crystal  system  functional  remark  energy change on passivation, atoms exchanged with N2 molecules, Fermi level at midgap of amorphous InGaZnO4 (negative if exothermic) [eV]  ΔE_pass for NH3 → passivated defect + 3/2 H2, EF at midgap of a-InGaZnO4 (negative = exothermic) [eV]
oxygen-vacancy–nitrogen complex near the interface of an amorphous SiO2 film on amorphous InGaZnO4  5.6 Å into the amorphous SiO2 from interface 1  HISS  one site in one model; a lower state of another sort isn't counted; not checked against measurements  4.37  5.60